First-principles data

[DFT-PBEsol] Ni3Sn (P63/mmc): shear modulus = 75 GPa, elastic modulus (E) = 200 GPa
[DFT-r2SCAN] Zr2SiSb3 (P-4m2): shear modulus = 62 GPa, elastic modulus (E) = 154 GPa
[DFT-r2SCAN] B19 MgCd: lowest principal value of ρ_e-ph at 300 K from the r2SCAN functional = 5.38 μΩ cm, maximum-to-minimum directional resistivity ratio from the r²SCAN functional = 1.46, electrical resistivity due to phonon scattering at 77 K, calculated with Ziman's formula and the r2SCAN functional = 1.20 μΩ cm, temperature coefficient of the phonon-limited resistivity at 300 K in r2SCAN = 0.353 % per K, Drude mean free time of electrons at 300 K from the r2SCAN functional = 16.2 fs, unscreened plasma frequency ω_p from the r²SCAN functional = 6.84 eV
[r²SCAN+rVV10] AgAs3 (R-3m): incompressibility = 90 GPa